Computed values

Formula & Space group & Case & measured & Theory & Remark & Result \\
\hline
rhombohedral HfSeH2 & R3m & - & - & hybrid DFT (HSE06) & - & theoretical maximum gap around the Fermi energy 1.142 eV; theoretical highest occupied to lowest unoccupied eigenvalue gap 1.142 eV \\
tetragonal AlMoTi2 & P4/mmm & (110)-oriented surface, 11.4 Å slab & - & rev-vdW-DF2 & doubtful: it includes the strain energy of another functional's geometry & surface energy γ 2.33 J/m² \\
MAX-phase AlTi2N & - & - & band gap 0 eV (MAX phase, a metal, no gap) & hybrid DFT (HSE06) & - & theoretical bandgap energy 0.00 eV \\
monoclinic Hf2BiNaO6 & C2/m & vanadium replacing Hf, 1 out of 6 & - & hybrid DFT (HSE06) & - & theoretical maximum gap around the Fermi energy 3.602 eV; theoretical highest occupied to lowest unoccupied eigenvalue gap 3.602 eV; total spin moment per cell 1 μ_B \\
tetragonal Al4RhSrSi2 & P4/mmm & Ag replacing Rh, x_Ag = 25% & - & r2SCAN+SOC & - & D(E) averaged from about 0.4 eV below to about 0.4 eV above EF 0.228 states/eV per atom \\
monoclinic Sn3Pt2MgSr2 & Cm & (010)-oriented surface, 11.1 Å slab & - & PET-OMat-S (machine-learned potential) & - & surface energy γ 0.79 J/m² \\
hexagonal Hf2CBi & P6_3/mmc & (11-20)-oriented surface, 6.8 Å slab & - & hybrid DFT (HSE06) & - & theoretical bandgap energy 0.00 eV \\
monoclinic V3Ta3O13 & Cm & S replacing O (site 12 of 13), 1 out of 26 & - & hybrid DFT (HSE06) & - & cell length a 12.71 Å; cell length b 3.889 Å; length of lattice vector c 10.20 Å; mean distance between the dopant and its 3 nearest neighbours 2.429 Å; volume change per atom 1.607 % \\
VWGeSi3 & P4mm & (110) surface, 9.0 Å film & - & DFT (r2SCAN) & - & surface energy γ 2.17 J/m² \\
rhombohedral MoSc2MgO6 & R3 & - & - & PBEsol+DMFT & - & largest paramagnetic-state d-shell local moment at long times 1.745 μ_B; largest instantaneous d-shell moment m_inst 2.116 μ_B \\
rhombohedral RuSrBa2O6 & R-3 & N replacing O, 1 out of 24 & - & DFT (r2SCAN) & not the ground state & cell length a 6.095 Å; length of lattice vector c 14.60 Å; average distance from the dopant site to its nearest neighbor 1.689 Å; volume change per atom 0.366 % \\
hexagonal WC & - & Se replacing C, 1 out of 18 & - & r2SCAN+D3(BJ)+SOC & doubtful: it includes the strain energy of another functional's geometry & substitutional energy 3.47 eV \\
monoclinic CoPSe & P2_1/c & (100)-oriented surface, 16.6 Å slab & - & DFT (PBEsol) & - & VBM depth below vacuum 4.98 eV \\
Cd6HgTe7 & R3m & neutral Te-on-Cd antisite (site 5 of 6), 42-atom cell, from the pure elements & - & DFT (r2SCAN) & - & ΔEf 2.48 eV \\
monoclinic TiGeTe6 & C2/m & - & - & rev-vdW-DF2 & doubtful: it includes the strain energy of another functional's geometry & E_form -0.28 eV atom⁻¹ \\
tetragonal GaFe5Ti4 & P4/mmm & (101)-oriented surface, 5.7 Å slab & - & DFT (PBEsol) & - & surface energy γ 3.01 J/m² \\
tetragonal MoWTa & I4mm & - & - & DFT (r2SCAN) & - & cell length a 3.193 Å; length of lattice vector c 9.646 Å; density 15.56 g/cm^3; mean nearest-neighbour distance 2.746 Å; shortest interatomic distance 2.726 Å \\
Zr6RuIn & R-3 & - & - & hybrid DFT (HSE06) & - & theoretical bandgap energy 0.00 eV \\
CaIrO3-type MgGeO3 & - & In replacing Ge, x_In = 8.33% & - & TM & - & total spin moment per cell 1 μ_B; largest local spin magnetic moment μ_spin 0.080 μ_B \\
tetragonal Co2La2Mg & P4/mbm & - & - & PET-OMat-S (machine-learned potential) & - & average volume per atom 22.5 Å³/atom \\
CrVO4-type PVO4 & - & neutral P antisite on the vanadium site, 36-atom supercell, referenced to the pure elements & - & hybrid DFT (HSE06) & not the ground state; doubtful: it includes the strain energy of another functional's geometry & ΔEf 6.49 eV \\
hexagonal Cu4NiCa & P-6m2 & Mg replacing Ca, x_Mg = 16.7% & - & hybrid DFT (HSE06) & doubtful: the k-mesh, or the interpolation on it, may be too coarse & D(E) averaged from about 0.4 eV below to about 0.4 eV above EF 0.254 states/eV per atom \\
cubic Rh7Y & Fm-3m & - & - & DFT (PBEsol) & - & D(E) averaged from about 0.4 eV below to about 0.4 eV above EF 1.014 states/eV per atom \\
triclinic Al3Co & P-1 & neutral Co antisite on the Al site (site 1 of 7), 32-site supercell & - & DFT (r2SCAN) & - & D(E) averaged from about 0.4 eV below to about 0.4 eV above EF 0.311 states/eV per atom; degree of spin polarisation around EF -9.02 %; total spin moment per cell 3.004 μ_B; largest local spin magnetic moment μ_spin 1.657 μ_B \\
rhombohedral Zr3N4 & R-3m & (11-20)-oriented surface, 8.5 Å slab & bulk Zr3N4 (cubic (c-Zr3N4), I-43d): band gap 1.6 eV & hybrid DFT (HSE06) & - & theoretical min. direct gap 1.802 eV \\
rhombohedral Ti & R-3m & (11-20)-oriented surface, 4.3 Å slab & - & DFT (LDA) & - & D(E) averaged from about 0.2 eV below to about 0.2 eV above EF 1.714 states/eV per atom \\
orthorhombic ZrPbO3 & Imma & Cu replacing Pb, 1 out of 8 & - & DFT (r2SCAN) & - & substitutional energy 3.56 eV \\
monoclinic AlSb & Cm & (010)-oriented surface, 4.8 Å slab & - & DFT (PBEsol) & - & surface energy γ 0.52 J/m² \\
rhombohedral Cu3Ag & R-3m & - & - & DFT (r2SCAN) & - & D(E) averaged from about 0.4 eV below to about 0.4 eV above EF 0.280 states/eV per atom \\
monoclinic PdCo19B8P4 & C2/m & - & - & SOGGA & - & D(E) averaged from about 0.4 eV below to about 0.4 eV above EF 1.022 states/eV per atom; degree of spin polarisation around EF -19.46 %; largest local spin magnetic moment μ_spin 0.593 μ_B \\
monoclinic WBaO4 & C2/c & Se replacing W, 1 out of 4 & - & DFT (r2SCAN) & - & substitutional energy 6.20 eV \\
Mg2Zn3S2Te3 & R3m & (11-20) surface, 4.2 Å film & - & DFT (PBEsol) & - & electron affinity (EA) 3.12 eV \\